{"formula": "Ge2SnTe4", "sg": "C2/m", "case": "(110) surface, 15.5 Å film", "xc": "HSE", "WF [eV]": 5.02}
{"formula": "(10-10)-oriented trigonal Ti3TaIn2 surface", "sg": "P-3m1", "case": "12.1 Å thick", "xc": "r²SCAN", "WF [eV]": 4.00}
{"formula": "RuCuO4", "case": "(010)-oriented film, approximately 9 Å in thickness, {100}-oriented in the parent tetragonal frame, selenium in place of the outermost oxygen", "xc": "LDA", "WF [eV]": 5.81}
{"formula": "(110)-oriented tetragonal YSc2Ni3 surface", "sg": "P4/mmm", "case": "9.0 Å thick", "xc": "optPBE-vdW", "WF [eV]": 3.47}